Simulation summary

clean amorphous Al2O3 surface, surface Al atom (bonded to 3 O, and to Cl of the adsorbate; 0.2 Å below the adsorbate-free surface's top heavy atom) beside reacted TiCl4 (split into Cl3Ti (on Al and O) and Cl (on Al)), coverage 0.90 per nm² by r²SCAN+rVV10 (remark: one small patch, and a learned potential made the glass; other products may be lower) -> Al-O bond length (min) 1.67 angstrom, largest bonded Al–O distance 1.78 angstrom, Al–Cl(ads) bond length 2.26 angstrom